Computed values

We ran r2SCAN with semicore states on an In atom (bonded to 5 O at 2.08 to 2.13 Å) in amorphous oxide with a metal composition of In:Ga:Zn = 1:1:2 (defect-free, quenched sample 2) (remark: such values missed their lab check, which had only other elements; a learned potential made the glass) and found that its C_Q(¹¹⁵In) is 327 MHz.